Relaxed structures from a DFT study of these cases:
- Fe on Ga's site with added H near the interface of amorphous SiO2 on amorphous InGaZnO4
- Fe on Ga's site near the interface of amorphous SiO2 on amorphous InGaZnO4

They can include metastable forms and reference structures, such as a clean host or a free molecule. Learned potentials proposed many of the starting structures, and made any amorphous part.

A periodic cell (FeGa19HIn20O150Si35Zn20, charge -2, net moment 4 μB), relaxed in r2SCAN:
246
Lattice="11 0 0 0 11 0 0 0 26.3236" pbc="T T T"
O 4.771 10.345 -0.001
O 7.623 9.992 0.138
Si 9.313 10.077 0.095
O 9.771 0.558 0.369
O 6.735 1.912 0.387
O 1.534 7.511 0.5
Zn 8.856 2.151 0.623
O 4.63 3.752 0.562
Zn 0.463 5.798 0.594
Ga 6.289 0.179 0.721
O 2.15 2.537 0.712
O 2.133 10.486 0.791
In 5.392 5.821 0.952
O 9.566 6.041 1.002
O 6.655 7.484 1.149
O 9.983 9.05 1.181
Ga 0.908 8.713 1.933
Zn 2.993 3.902 1.994
In 8.64 7.562 1.956
In 1.925 1.028 2.199
O 9.04 3.264 2.17
O 1.073 4.759 2.193
O 6.083 10.787 2.475
O 4.298 5.404 2.692
Zn 4.659 9.369 2.717
O 2.7 8.458 2.825
Ga 10.688 3.64 2.859
O 6.006 2.862 3.144
O 10.944 7.484 3.1
O 0.75 10.26 3.126
O 0.43 2.023 3.27
O 3.545 10.927 3.308
O 3.139 2.535 3.431
Zn 7.871 2.528 3.498
Zn 3.664 7.001 3.747
O 8.165 8.557 3.713
Ga 5.58 4.527 3.796
O 7.043 5.646 3.92
Zn 0.805 5.924 3.938
Zn 7.43 10.307 3.865
In 5.063 1.213 4.004
Ga 2.268 9.859 4.143
O 8.579 0.846 4.222
O 5.141 8.211 4.254
O 10.373 4.55 4.495
In 10.667 0.631 4.642
In 9.969 8.2 4.828
O 2.436 6.148 4.948
Zn 6.841 7.405 4.901
Ga 2.592 2.229 5.183
O 6.176 10.879 5.266
O 1.781 0.574 5.367
In 8.413 4.954 5.426
O 7.318 3.15 5.545
O 4.799 4.592 5.464
O 2.666 9.024 5.699
O 10.578 9.879 5.779
O 4.293 1.902 5.908
O 8.616 6.972 5.893
Zn 5.048 9.313 5.962
O 0.225 7.023 6.116
O 1.896 3.587 6.248
In 7.978 1.25 6.349
O 10.162 1.887 6.291
Zn 10.913 3.686 6.321
Ga 3.187 4.99 6.3
Ga 1.932 7.541 6.527
Ga 5.67 3.504 6.745
O 6.222 7.918 6.925
In 2.025 10.507 7.241
O 9.512 4.781 7.3
O 3.07 6.41 7.448
Ga 10.041 6.638 7.529
O 8.148 10.521 7.51
O 6.181 1.812 7.578
O 6.663 4.891 7.644
O 4.269 10.137 7.563
Ga 4.55 0.956 7.663
Zn 10.043 9.882 7.662
O 4.048 3.922 7.924
Ga 7.535 8.807 7.864
O 2.792 1.283 8.179
O 1.628 8.635 8.188
Zn 10.437 1.701 8.333
O 9.255 8.159 8.271
O 0.363 0.022 8.448
O 8.552 2.204 8.416
Zn 5.671 6.575 8.359
Ga 2.471 3.04 8.521
Ga 8 4.007 8.646
O 0.635 3.267 8.778
O 0.398 6.169 8.791
Ga 6.914 1.376 9.342
In 2.318 6.963 9.412
O 4.393 7.609 9.513
O 6.869 8.986 9.585
O 5.098 0.681 9.657
Ga 10.789 4.686 9.664
In 4.811 9.588 9.73
O 6.678 3.198 9.894
Zn 4.935 4.125 9.895
O 8.974 4.86 9.961
Zn 1.019 9.659 9.978
O 3.226 3.027 10.298
O 6.192 5.895 10.406
O 3.425 5.577 10.621
O 7.74 0.582 10.792
In 8.482 9.468 10.833
O 2.929 10.13 10.769
O 10.396 10.302 10.824
In 3.281 1.126 11.055
O 1.453 8.017 11.101
O 0.53 4.95 11.346
Fe 7.89 5.911 11.325
Ga 4.782 6.694 11.342
O 9.796 2.454 11.396
O 9.178 7.367 11.362
Zn 2.349 4.249 11.54
In 7.738 2.535 11.746
Ga 10.635 0.859 11.79
O 1.337 1.554 11.966
O 4.777 8.439 12.1
O 5.691 2.422 12.294
In 0.134 6.921 12.294
Zn 10.438 3.856 12.578
O 7.707 4.456 12.562
H 7.184 6.74 12.732
In 2.719 8.892 12.737
O 7.559 9.406 12.729
O 4.57 5.668 13.089
O 3.626 1.108 13.168
O 9.954 0.02 13.368
O 2.183 6.829 13.401
Zn 8.397 7.753 13.4
O 2.457 4.137 13.482
Zn 7.947 0.125 13.569
Si 5.16 1.53 13.564
O 10.167 5.524 13.618
Ga 5.779 9.187 13.557
O 5.964 0.11 13.667
O 10.29 8.333 13.673
O 1.337 10.034 13.782
In 6.067 4.248 13.875
Si 3.118 5.594 13.902
O 8.22 2.007 13.979
In 1.877 2.056 13.977
O 10.838 2.706 14.121
Si 10.786 9.808 14.116
O 4.058 9.234 14.523
O 5.25 2.564 14.782
O 6.685 8.124 14.796
Si 9.441 2.512 14.933
Si 9.71 5.434 15.166
O 9.021 3.996 15.477
O 6.275 5.474 15.452
O 3.382 5.645 15.504
O 8.649 6.634 15.475
Si 7.02 6.838 15.72
O 10.307 9.988 15.679
O 2.134 1.97 15.956
O 0.016 5.6 16.104
Si 4.072 9.689 16.084
O 9.72 1.53 16.193
O 5.332 10.683 16.28
O 7.876 10.76 16.531
O 2.744 10.463 16.588
Si 9.481 10.99 16.629
Si 3.574 5.114 17.017
Si 2.481 0.98 17.144
O 4.415 3.755 17.065
O 4.34 8.456 17.086
Si 6.487 0.197 17.254
O 6.729 7.25 17.265
O 6.327 1.799 17.442
O 2.073 4.898 17.632
Si 0.562 5.473 17.601
Si 4.964 2.537 17.944
Si 5.277 7.46 17.94
O 3.787 1.432 18.019
O 4.381 6.119 18.011
O 1.278 0.958 18.23
O 0.562 6.974 18.233
O 9.949 10.747 18.154
O 10.567 4.54 18.487
O 6.398 10.517 18.729
Si 10.918 0.706 19.024
O 10.063 2.058 19.278
O 5.343 3.103 19.426
O 5.665 8.067 19.407
O 2.573 8.118 19.579
Si 1.131 7.38 19.675
Si 10.324 3.568 19.752
Si 5.817 9.611 19.92
O 0.259 0.029 20.445
O 3.103 4.013 20.435
O 0.129 8.393 20.446
O 4.295 9.981 20.366
O 1.321 6.036 20.545
O 0.636 3.523 20.686
Si 4.685 3.856 20.671
O 9.089 4.094 20.682
O 5.248 5.366 20.865
Si 3.292 8.819 20.861
Si 1.756 4.588 21.085
Si 0.565 9.709 21.303
O 6.698 9.799 21.254
O 4.001 7.649 21.746
O 2.128 9.552 21.708
O 4.94 3.011 22.026
Si 4.992 6.413 22.071
Si 8.799 3.96 22.269
O 6.452 6.976 22.419
O 7.521 3.018 22.523
O 1.904 4.747 22.678
O 10.78 9.807 22.687
O 8.868 8.037 22.829
Si 6.723 10.364 22.791
O 6.043 0.832 22.885
Si 6.085 2.432 23.004
O 10.135 3.428 23.002
O 8.506 5.411 22.975
O 8.303 10.603 23.116
Si 7.827 6.876 23.22
O 4.361 5.566 23.326
Si 9.403 9.464 23.413
O 6.06 9.348 23.828
Si 2.901 5.09 23.892
O 5.76 2.903 24.517
Si 10.558 3.453 24.576
O 2.349 6.394 24.693
O 0.735 2.37 24.797
O 2.951 3.73 24.778
O 7.57 6.915 24.825
O 9.696 9.394 24.988
O 2.992 0.959 25.09
O 2.832 9.117 25.062
O 10.901 4.945 25.157
O 9.133 3.178 25.336
Si 2.24 2.395 25.424
In 8.698 5.274 25.672
Si 2.742 7.609 25.702
In 6.176 8.466 25.654
Si 3.166 10.514 25.875
Si 5.939 3.226 26.097
O 4.29 7.296 26.183
O 6.862 4.568 26.309

A periodic cell (FeGa19HIn20O150Si35Zn20, charge +3, net moment 3 μB), relaxed in r2SCAN:
246
Lattice="11 0 0 0 11 0 0 0 26.3236" pbc="T T T"
Si 9.34 10.087 0.149
O 4.743 10.257 0.17
O 7.649 9.963 0.27
O 6.755 1.885 0.383
O 9.81 0.545 0.522
Zn 8.878 2.144 0.545
O 1.601 7.459 0.522
O 4.689 3.726 0.576
Zn 0.488 5.789 0.574
Ga 6.295 0.162 0.746
O 2.172 2.5 0.754
O 2.073 10.391 0.829
In 5.441 5.778 0.893
O 9.581 6.009 1.008
O 6.66 7.459 1.162
O 10.056 9.029 1.187
In 8.652 7.578 1.858
Ga 0.954 8.751 1.859
Zn 3.054 3.875 1.955
O 9.141 3.218 2.148
In 1.872 1.001 2.191
O 1.117 4.743 2.212
O 6.057 10.859 2.53
Zn 4.599 9.439 2.616
O 4.341 5.427 2.678
O 2.741 8.484 2.829
Ga 10.751 3.626 2.87
O 0.036 7.497 3.099
O 6.077 2.878 3.242
O 0.735 10.275 3.166
O 3.495 10.975 3.343
Zn 7.916 2.467 3.361
O 0.552 2.075 3.457
O 3.214 2.597 3.473
O 8.206 8.596 3.634
Zn 3.709 7.024 3.711
Ga 5.587 4.551 3.787
Zn 7.434 10.332 3.835
O 7.056 5.663 3.874
Zn 0.878 5.927 3.857
In 5.029 1.255 4.006
Ga 2.258 9.844 4.143
O 5.159 8.296 4.229
O 8.573 0.878 4.25
O 10.4 4.545 4.523
In 10.645 0.621 4.683
Zn 6.868 7.468 4.732
In 9.996 8.171 4.763
O 2.462 6.175 4.967
Ga 2.517 2.219 5.139
In 8.452 5.001 5.317
O 6.224 10.975 5.314
O 1.726 0.581 5.462
O 4.835 4.665 5.485
O 7.333 3.261 5.733
O 2.668 9.043 5.712
O 8.582 7.015 5.841
O 10.491 9.852 5.773
O 4.223 1.906 5.929
Zn 5.062 9.404 5.91
O 0.239 7.008 6.134
O 1.852 3.573 6.318
Zn 10.829 3.634 6.312
Ga 3.178 4.973 6.261
In 7.871 1.24 6.357
O 10.05 1.853 6.38
Ga 1.964 7.529 6.49
Ga 5.703 3.59 6.759
O 6.206 8.028 6.909
O 9.426 4.827 7.328
In 2.012 10.49 7.275
O 3.238 6.454 7.427
Ga 10.1 6.622 7.544
Ga 4.514 1.02 7.626
Zn 10.009 9.854 7.625
O 4.263 10.188 7.554
O 8.113 10.53 7.632
O 6.125 1.934 7.663
Ga 7.592 8.768 7.811
O 3.969 3.929 7.88
O 6.479 4.971 7.894
Zn 5.263 6.649 7.923
O 1.625 8.576 8.165
O 2.753 1.279 8.294
O 9.259 8.094 8.311
Zn 10.313 1.648 8.377
Ga 2.357 3.069 8.383
O 0.307 10.977 8.464
O 8.461 2.311 8.595
Ga 8.024 4.132 8.599
O 0.539 3.199 8.803
O 0.498 6.1 8.794
In 2.369 7.003 9.429
Ga 6.786 1.654 9.471
O 4.501 7.661 9.5
O 5.059 0.744 9.655
Zn 4.82 4.144 9.738
O 6.96 9.01 9.696
In 4.691 9.688 9.702
Ga 10.934 4.655 9.751
Zn 0.83 9.609 9.938
O 9.076 4.962 9.975
H 6.84 8.102 10.095
O 3.093 3.118 10.241
O 6.589 3.428 10.163
O 2.704 10.116 10.498
O 3.667 5.613 10.605
In 3.005 1.139 10.709
O 6.609 6.632 10.815
O 10.31 10.473 10.873
O 7.483 0.857 10.995
In 8.339 9.991 11.018
O 1.413 8.011 11.112
Fe 8.095 5.872 11.22
O 0.726 4.935 11.41
Ga 4.829 6.899 11.384
O 9.707 2.562 11.554
Zn 2.602 4.318 11.668
O 9.097 7.108 11.738
Ga 10.589 0.986 11.94
O 4.796 8.753 11.931
O 1.351 1.562 12.096
In 7.641 2.697 12.088
O 3.828 0.422 12.511
O 7.806 4.849 12.46
In 0.355 6.865 12.489
In 2.775 9.239 12.633
Zn 10.743 3.776 12.675
O 5.659 2.539 12.898
O 7.633 9.431 12.865
O 4.649 6.295 13.137
Si 4.915 1.162 13.442
O 9.897 0.03 13.455
Ga 5.761 9.138 13.544
O 2.947 4.443 13.57
O 2.179 7.145 13.563
Zn 8.535 7.88 13.65
O 10.386 5.434 13.682
O 10.438 8.397 13.656
O 6.004 0.045 13.852
O 1.356 10.274 13.863
Zn 7.934 0.144 14.049
Si 3.282 6.04 13.954
O 8.266 2.075 14.1
In 1.844 1.471 14.191
O 10.939 2.572 14.169
Si 10.807 9.876 14.194
O 6.622 7.714 14.406
In 4.887 3.794 14.541
O 4.067 9.217 14.514
O 3.998 1.855 14.617
Si 9.554 2.5 15.031
O 6.403 4.996 15.038
Si 9.804 5.413 15.195
O 8.574 6.498 15.24
Si 6.9 6.457 15.418
O 9.219 3.976 15.592
O 3.607 5.856 15.559
O 10.326 9.955 15.746
Si 4.063 9.578 16.12
O 1.701 1.756 16.168
O 10.99 5.817 16.182
O 9.766 1.493 16.265
O 5.392 10.454 16.368
O 7.891 10.792 16.414
O 2.772 10.403 16.604
Si 9.508 10.97 16.715
O 4.383 3.749 16.807
O 6.558 6.919 16.923
O 4.26 8.268 17.026
Si 3.559 5.182 17.055
Si 6.503 0.178 17.243
O 6.199 1.785 17.216
Si 2.367 0.842 17.288
O 2.057 4.915 17.537
Si 0.545 5.526 17.662
Si 4.897 2.542 17.855
Si 5.306 7.355 17.855
O 3.701 1.487 17.979
O 4.416 6.015 18.131
O 9.878 10.7 18.242
O 0.591 6.984 18.344
O 1.325 0.624 18.495
O 10.595 4.512 18.478
O 6.551 10.637 18.759
Si 10.869 0.61 19.178
O 5.321 3.225 19.246
O 5.917 8.094 19.162
O 10.107 2.032 19.257
O 2.635 8.057 19.618
Si 10.37 3.538 19.758
Si 1.186 7.352 19.788
Si 5.95 9.588 19.852
O 4.401 9.908 20.206
O 3.156 4.004 20.425
Si 4.745 3.885 20.612
O 1.362 5.984 20.613
O 0.215 8.369 20.572
O 0.062 10.986 20.641
O 0.703 3.46 20.653
O 9.157 4.089 20.697
O 5.3 5.391 20.839
Si 3.375 8.834 20.838
Si 1.801 4.523 21.111
O 6.753 9.706 21.237
Si 0.633 9.696 21.42
O 2.241 9.657 21.648
O 4.113 7.692 21.742
O 5.08 2.979 21.902
Si 5.045 6.408 22.075
Si 8.882 3.951 22.288
O 6.508 6.94 22.462
O 7.615 3.003 22.555
O 1.946 4.624 22.709
O 6.141 0.805 22.814
Si 6.832 10.342 22.751
O 8.941 8.011 22.869
O 10.956 9.692 22.867
Si 6.167 2.403 22.951
O 10.235 3.424 22.996
O 8.581 5.386 23.043
O 8.425 10.58 23.017
Si 7.893 6.859 23.244
O 4.385 5.532 23.299
Si 9.485 9.441 23.438
Si 2.948 5.024 23.896
O 6.181 9.391 23.868
O 5.777 2.851 24.474
Si 10.624 3.419 24.57
O 2.389 6.323 24.708
O 0.778 2.319 24.836
O 3.009 3.679 24.823
O 7.623 6.907 24.858
O 9.65 9.428 25.036
O 2.866 9.067 25.088
O 3.031 0.899 25.186
O 10.952 4.901 25.193
O 9.172 3.148 25.293
Si 2.28 2.351 25.451
In 8.753 5.243 25.627
In 6.237 8.436 25.64
Si 2.789 7.545 25.695
Si 3.159 10.441 25.931
Si 5.971 3.192 26.045
O 4.348 7.253 26.163
O 6.905 4.528 26.269

A periodic cell (FeGa19HIn20O150Si35Zn20, charge +2, net moment 4 μB), relaxed in r2SCAN:
246
Lattice="11 0 0 0 11 0 0 0 26.3236" pbc="T T T"
Si 9.335 10.084 0.148
O 4.762 10.271 0.114
O 7.645 9.964 0.258
O 6.749 1.889 0.37
O 9.797 0.548 0.501
O 1.591 7.467 0.523
Zn 8.87 2.152 0.573
O 4.679 3.733 0.555
Zn 0.479 5.79 0.598
Ga 6.294 0.166 0.742
O 2.181 2.508 0.75
O 2.102 10.411 0.826
In 5.433 5.779 0.896
O 9.571 6.018 1.01
O 6.656 7.458 1.161
O 10.043 9.03 1.192
In 8.642 7.577 1.882
Ga 0.951 8.738 1.884
Zn 3.043 3.88 1.971
In 1.89 1.003 2.197
O 9.117 3.228 2.169
O 1.103 4.74 2.221
O 6.057 10.842 2.519
O 4.34 5.418 2.678
Zn 4.616 9.42 2.667
O 2.742 8.476 2.837
Ga 10.738 3.619 2.884
O 0.025 7.483 3.099
O 6.058 2.875 3.209
O 0.744 10.265 3.157
O 0.528 2.052 3.424
Zn 7.903 2.485 3.413
O 3.506 10.964 3.35
O 3.19 2.578 3.469
Zn 3.708 7.015 3.727
O 8.198 8.585 3.656
Ga 5.596 4.548 3.79
Zn 7.436 10.327 3.841
O 7.059 5.662 3.898
Zn 0.856 5.914 3.895
In 5.034 1.252 4.011
O 8.575 0.87 4.246
O 5.165 8.272 4.248
Ga 2.257 9.847 4.156
O 10.403 4.526 4.54
In 10.647 0.622 4.688
Zn 6.877 7.458 4.806
In 9.997 8.168 4.774
O 2.463 6.156 4.963
Ga 2.527 2.209 5.156
In 8.455 4.979 5.349
O 6.221 10.966 5.3
O 1.732 0.568 5.455
O 4.832 4.639 5.479
O 7.326 3.233 5.674
O 2.676 9.031 5.713
O 8.614 6.986 5.846
O 10.514 9.848 5.764
O 4.228 1.891 5.928
Zn 5.076 9.397 5.929
O 0.243 6.991 6.124
O 1.856 3.567 6.313
Ga 3.184 4.965 6.268
In 7.884 1.238 6.361
O 10.058 1.853 6.376
Zn 10.831 3.64 6.37
Ga 1.961 7.524 6.497
Ga 5.715 3.583 6.761
O 6.239 8.026 6.906
In 2.03 10.48 7.287
O 9.42 4.82 7.357
O 3.242 6.449 7.419
Ga 10.076 6.628 7.535
Ga 4.527 1.011 7.64
O 6.142 1.923 7.642
Zn 10.01 9.847 7.617
O 4.279 10.18 7.562
O 8.13 10.544 7.61
O 3.972 3.917 7.879
O 6.495 4.979 7.856
Zn 5.271 6.664 7.934
Ga 7.551 8.805 7.926
O 1.612 8.571 8.15
O 2.757 1.277 8.28
O 9.258 8.112 8.298
Zn 10.307 1.638 8.388
Ga 2.354 3.063 8.386
O 0.312 10.976 8.458
O 8.47 2.311 8.591
Ga 7.985 4.132 8.686
O 0.532 3.213 8.777
O 0.498 6.109 8.778
In 2.369 7.009 9.425
Ga 6.817 1.607 9.461
O 4.466 7.649 9.501
O 5.068 0.755 9.646
Zn 4.808 4.114 9.743
Ga 10.914 4.671 9.733
O 6.919 9.01 9.701
In 4.788 9.669 9.733
Zn 0.84 9.617 9.94
O 9.07 4.972 10.011
O 6.585 3.403 10.098
O 3.076 3.103 10.239
H 6.795 7.599 10.354
O 2.741 10.107 10.469
O 3.673 5.586 10.601
In 3.018 1.121 10.704
O 6.623 6.71 10.828
O 10.309 10.443 10.877
O 7.524 0.816 10.987
In 8.341 9.87 10.968
O 1.439 8.031 11.104
O 0.71 4.953 11.393
Fe 8.231 5.916 11.358
Ga 4.817 6.879 11.385
O 9.727 2.542 11.543
Zn 2.569 4.318 11.653
O 9.204 7.355 11.667
Ga 10.586 0.957 11.923
O 4.791 8.729 11.952
O 1.352 1.545 12.089
In 7.65 2.675 12.058
O 7.652 4.748 12.417
In 0.299 6.926 12.445
O 3.832 0.401 12.511
In 2.776 9.241 12.621
Zn 10.739 3.778 12.655
O 5.646 2.52 12.859
O 7.63 9.479 12.881
O 4.631 6.231 13.132
Si 4.904 1.161 13.443
O 9.94 0.036 13.477
O 2.159 7.135 13.528
Ga 5.768 9.153 13.547
O 2.903 4.425 13.563
O 10.323 5.457 13.629
Zn 8.567 7.929 13.618
O 10.476 8.399 13.767
O 5.989 0.057 13.89
Si 3.243 6.023 13.937
O 1.391 10.282 13.887
Zn 7.944 0.156 13.97
O 8.268 2.066 14.091
In 1.838 1.497 14.181
O 10.939 2.606 14.178
Si 10.843 9.894 14.239
O 6.63 7.696 14.35
In 4.909 3.829 14.45
O 4.072 9.208 14.523
O 3.988 1.887 14.597
Si 9.544 2.514 15.023
O 6.39 5.009 15.086
Si 9.789 5.424 15.161
O 8.577 6.522 15.251
Si 6.905 6.477 15.403
O 3.574 5.862 15.544
O 9.191 3.994 15.565
O 10.374 10.012 15.792
O 0.004 5.786 16.14
Si 4.054 9.577 16.122
O 1.689 1.762 16.165
O 9.745 1.533 16.284
O 5.392 10.431 16.395
O 7.897 10.791 16.441
O 2.769 10.413 16.606
Si 9.506 0.006 16.731
O 4.378 3.746 16.782
O 6.553 6.986 16.895
Si 3.563 5.176 17.029
O 4.218 8.268 17.038
Si 6.506 0.177 17.246
O 6.195 1.782 17.21
Si 2.36 0.851 17.282
O 2.063 4.916 17.537
Si 0.549 5.523 17.628
Si 4.891 2.548 17.83
Si 5.294 7.367 17.838
O 3.693 1.497 17.973
O 4.433 6.006 18.102
O 0.589 6.987 18.306
O 9.866 10.731 18.263
O 1.323 0.64 18.499
O 10.595 4.526 18.468
O 6.547 10.651 18.772
Si 10.87 0.629 19.186
O 5.311 3.23 19.227
O 5.9 8.1 19.155
O 10.109 2.053 19.273
O 2.631 8.066 19.594
Si 1.18 7.364 19.75
Si 10.372 3.562 19.754
Si 5.944 9.591 19.848
O 4.396 9.913 20.212
O 3.158 4.022 20.431
O 0.207 8.387 20.529
Si 4.748 3.885 20.597
O 1.356 6.005 20.59
O 0.069 0.005 20.651
O 0.703 3.484 20.652
O 9.162 4.115 20.7
O 5.312 5.386 20.832
Si 3.369 8.83 20.824
Si 1.801 4.55 21.103
O 6.75 9.701 21.233
Si 0.626 9.695 21.405
O 2.233 9.642 21.641
O 4.105 7.681 21.721
O 5.086 2.972 21.883
Si 5.043 6.405 22.064
Si 8.881 3.957 22.289
O 7.619 2.999 22.54
O 6.502 6.941 22.455
O 1.933 4.662 22.701
Si 6.832 10.337 22.746
O 6.146 0.803 22.813
Si 6.17 2.402 22.94
O 8.936 8.004 22.869
O 10.951 9.671 22.853
O 10.23 3.431 23.005
O 8.427 10.574 23.011
O 8.567 5.385 23.051
Si 7.88 6.86 23.249
O 4.38 5.534 23.289
Si 9.483 9.433 23.437
Si 2.94 5.039 23.891
O 6.187 9.379 23.858
O 5.779 2.86 24.459
Si 10.617 3.426 24.582
O 2.389 6.337 24.707
O 0.774 2.328 24.839
O 3 3.688 24.805
O 7.609 6.911 24.859
O 9.655 9.424 25.033
O 2.86 9.075 25.084
O 3.03 0.912 25.167
O 10.948 4.909 25.2
O 9.17 3.153 25.309
Si 2.28 2.36 25.449
In 8.746 5.25 25.635
In 6.225 8.447 25.647
Si 2.782 7.557 25.7
Si 3.169 10.455 25.918
Si 5.967 3.197 26.035
O 4.34 7.262 26.169
O 6.899 4.533 26.263

A periodic cell (FeGa19HIn20O150Si35Zn20, charge +1, net moment 5 μB), relaxed in r2SCAN:
246
Lattice="11 0 0 0 11 0 0 0 26.3236" pbc="T T T"
Si 9.333 10.079 0.142
O 4.764 10.276 0.088
O 7.644 9.963 0.238
O 6.749 1.885 0.385
O 9.796 0.547 0.477
O 1.574 7.471 0.514
Zn 8.866 2.147 0.584
O 4.675 3.736 0.553
Zn 0.472 5.784 0.59
Ga 6.292 0.16 0.734
O 2.181 2.508 0.731
O 2.108 10.421 0.809
In 5.424 5.781 0.9
O 9.564 6.016 0.99
O 6.648 7.458 1.158
O 10.028 9.032 1.2
In 8.637 7.566 1.877
Ga 0.937 8.721 1.889
Zn 3.021 3.879 1.966
In 1.89 1 2.184
O 9.087 3.226 2.173
O 1.086 4.732 2.208
O 6.048 10.816 2.504
O 4.315 5.411 2.665
Zn 4.609 9.398 2.669
O 2.73 8.464 2.827
Ga 10.721 3.608 2.869
O 0 7.464 3.083
O 0.735 10.249 3.141
O 6.029 2.859 3.174
O 3.503 10.947 3.333
O 0.497 2.029 3.381
Zn 7.879 2.488 3.438
O 3.162 2.555 3.444
O 8.18 8.573 3.642
Zn 3.685 7.002 3.728
Ga 5.573 4.53 3.768
Zn 7.425 10.314 3.834
O 7.034 5.648 3.874
Zn 0.824 5.9 3.908
In 5.028 1.232 3.996
Ga 2.247 9.847 4.149
O 8.564 0.854 4.231
O 5.152 8.248 4.242
O 10.389 4.508 4.52
In 10.636 0.612 4.671
Zn 6.863 7.441 4.807
In 9.98 8.172 4.757
O 2.445 6.137 4.95
Ga 2.521 2.192 5.144
In 8.437 4.962 5.319
O 6.206 10.942 5.282
O 1.725 0.546 5.426
O 4.798 4.609 5.446
O 7.31 3.203 5.613
O 2.665 9.012 5.694
O 8.598 6.973 5.814
O 10.505 9.842 5.755
O 4.221 1.876 5.901
Zn 5.065 9.374 5.927
O 0.225 6.984 6.079
O 1.837 3.549 6.277
Ga 3.161 4.946 6.261
In 7.888 1.224 6.355
O 10.059 1.827 6.361
Zn 10.817 3.621 6.374
Ga 1.941 7.51 6.485
Ga 5.684 3.551 6.719
O 6.223 8.005 6.912
O 9.397 4.802 7.294
In 2.006 10.46 7.278
O 3.221 6.431 7.405
Ga 10.046 6.614 7.487
O 4.263 10.151 7.549
Ga 4.51 0.981 7.626
O 6.125 1.9 7.594
Zn 9.996 9.82 7.612
O 8.113 10.521 7.59
O 6.468 4.958 7.786
O 3.945 3.891 7.852
Zn 5.235 6.654 7.941
Ga 7.522 8.794 7.947
O 1.583 8.556 8.117
O 2.738 1.249 8.227
O 9.235 8.089 8.273
Zn 10.294 1.617 8.398
Ga 2.332 3.022 8.376
O 8.451 2.292 8.526
O 0.286 10.95 8.464
Ga 7.945 4.115 8.636
O 0.509 3.21 8.734
O 0.469 6.084 8.701
Ga 6.805 1.571 9.409
In 2.308 7.003 9.415
O 4.407 7.641 9.5
O 5.066 0.736 9.598
Zn 4.781 4.082 9.716
Ga 10.84 4.671 9.674
O 6.911 8.996 9.723
In 4.781 9.649 9.739
O 9.011 4.914 9.949
O 6.571 3.376 10.039
Zn 0.856 9.647 9.981
O 3.065 3.063 10.202
H 6.699 7.495 10.33
O 2.764 10.109 10.493
O 3.595 5.55 10.566
O 6.521 6.591 10.744
In 3.079 1.112 10.803
O 7.589 0.771 10.882
In 8.405 9.814 10.986
O 10.37 10.463 10.963
O 1.407 8.032 11.071
O 0.6 5.008 11.329
Fe 8.182 5.869 11.373
Ga 4.752 6.795 11.376
O 9.862 2.506 11.53
Zn 2.42 4.28 11.555
O 9.165 7.376 11.739
In 7.809 2.601 11.925
O 4.783 8.569 12.038
Ga 10.737 0.948 12.051
O 1.471 1.622 12.194
O 4.088 0.335 12.433
In 0.272 6.977 12.454
O 7.614 4.612 12.595
Zn 10.693 3.869 12.663
In 2.811 9.211 12.673
O 5.789 2.476 12.755
O 7.621 9.539 12.89
O 4.584 5.753 13.076
O 2.273 7 13.392
O 9.971 0.059 13.549
Si 4.971 1.206 13.474
O 2.426 4.295 13.493
Zn 8.586 7.967 13.591
Ga 5.797 9.208 13.579
O 10.269 5.526 13.659
In 5.93 4.248 13.823
O 10.479 8.405 13.846
O 1.42 10.209 13.814
Si 3.128 5.73 13.919
O 6.04 0.107 14.018
Zn 7.982 0.194 14.021
O 8.28 2.126 14.085
O 10.914 2.712 14.201
In 2.006 2.179 14.257
O 6.665 7.671 14.31
Si 10.912 9.904 14.272
O 4.054 1.981 14.529
O 4.118 9.218 14.546
Si 9.529 2.579 15.049
Si 9.802 5.483 15.213
O 8.654 6.639 15.416
O 6.379 5.213 15.488
O 3.477 5.709 15.495
O 9.149 4.061 15.592
Si 6.998 6.679 15.568
O 10.469 10.065 15.837
O 0.086 5.746 16.137
Si 4.038 9.626 16.133
O 1.752 1.957 16.246
O 9.735 1.579 16.294
O 5.417 10.39 16.466
O 2.766 10.519 16.534
O 7.938 10.777 16.453
Si 9.545 0.037 16.736
O 4.396 3.687 16.908
Si 3.627 5.101 17
O 6.592 7.371 16.959
O 4.099 8.318 17.076
Si 6.548 0.152 17.278
Si 2.399 0.936 17.276
O 6.256 1.75 17.277
O 2.13 4.939 17.609
Si 0.624 5.534 17.639
Si 4.939 2.518 17.883
Si 5.235 7.466 17.851
O 3.757 1.436 18.039
O 4.524 6.021 17.994
O 0.634 7.014 18.295
O 9.876 10.775 18.28
O 1.338 0.674 18.474
O 10.627 4.571 18.482
O 6.597 10.614 18.805
Si 10.901 0.665 19.181
O 5.77 8.12 19.243
O 10.137 2.088 19.285
O 5.379 3.157 19.311
O 2.664 8.13 19.608
Si 1.224 7.399 19.735
Si 10.388 3.6 19.755
Si 5.935 9.616 19.895
O 4.41 9.992 20.314
O 3.169 3.991 20.42
O 0.232 8.404 20.522
O 0.106 0.032 20.645
Si 4.757 3.865 20.616
O 1.429 6.04 20.575
O 0.702 3.532 20.675
O 9.163 4.138 20.698
O 5.286 5.386 20.842
Si 3.385 8.871 20.862
Si 1.833 4.574 21.087
O 6.775 9.703 21.265
Si 0.634 9.714 21.402
O 2.232 9.655 21.683
O 4.101 7.699 21.751
O 5.06 2.996 21.946
Si 5.041 6.417 22.065
Si 8.878 3.962 22.281
O 6.512 6.946 22.431
O 7.613 3.007 22.53
O 1.965 4.69 22.686
O 6.145 0.811 22.833
O 10.935 9.69 22.84
Si 6.828 10.344 22.77
O 8.935 8.007 22.872
Si 6.169 2.411 22.958
O 10.22 3.427 23.002
O 8.566 5.387 23.058
O 8.418 10.58 23.064
Si 7.876 6.864 23.244
O 4.402 5.561 23.316
Si 9.483 9.433 23.445
Si 2.957 5.049 23.89
O 6.164 9.379 23.865
O 5.802 2.866 24.48
Si 10.614 3.421 24.576
O 2.387 6.334 24.714
O 0.777 2.329 24.822
O 3.006 3.689 24.791
O 7.592 6.909 24.852
O 9.675 9.4 25.039
O 3.032 0.915 25.144
O 2.856 9.075 25.075
O 10.944 4.906 25.189
O 9.171 3.145 25.312
Si 2.284 2.362 25.432
In 8.739 5.245 25.618
In 6.211 8.445 25.648
Si 2.773 7.561 25.701
Si 3.17 10.46 25.901
Si 5.973 3.198 26.055
O 4.327 7.268 26.18
O 6.905 4.533 26.29
